We ran DFT (r2SCAN) on La2PdPtAu [P21/m] and found that its number of 5d electrons per lanthanum atom in filled states is 2.1, its occupied La 5d band center relative to the Fermi level is -2.60 eV, its number of 4f electrons per lanthanum atom in filled states is 0.2, its occupied La 4f band center relative to the Fermi level is -2.39 eV, its number of 4d electrons per palladium atom in filled states is 9.3 and its occupied Pd 4d band center relative to the Fermi level is -2.65 eV.
When Sc2Ni2Rh4B [I4/mmm] is calculated with DFT (r2SCAN), the EFG tensor eigenvalue V_zz for Sc is -0.75 ×10²¹ V/m², the EFG asymmetry (Sc) is 0.00, the Sc quadrupolar coupling magnitude is 4.01 MHz, the position of the highest-frequency peak in the scandium NQR spectrum is 0.860 MHz, the EFG tensor eigenvalue V_zz for Ni is 0.58 ×10²¹ V/m² and the EFG asymmetry (Ni) is 0.00.